Formula & Space group & Case & Functional & Energy relative to the unstrained cell [meV/atom] & Mean in-plane stress, positive in tension [GPa] \\
\hline
GaInCu$_2$Se$_2$Te$_2$ & C2 & -1.5% biaxial strain in the (001) plane & PET-OMAD-S (machine-learned potential) & 3.373 & -1.440 \\